{"compound": "a-InGaZnO4 obtained at a quenching rate of 270 K ps⁻¹", "system": "Ga atom (bonded to 4 O; 2.97 Å from the defect) at interstitial H (charge -1; as a hydroxyl; nearest metals Zn at 2.3 Å, Zn at 2.4 Å, In at 3.0 Å, Ga at 3.0 Å and In at 3.0 Å)", "method": "r2SCAN meta-GGA", "remark": "not checked against measurements; a learned potential made the glass; metals trap two of the electrons, and in HSE06 such forms are almost never as stable as charge +1; without the cell's charged background, about 0.2 eV higher per unit of positive charge; with the core hole its sign may differ", "initial-state contribution to the Ga 1s binding energy shift from the average over Ga atoms in the defect-free film [eV]": -0.39, "Ga 1s binding energy shift in the initial-state approximation, relative to the same atom without the defect [eV]": -0.11}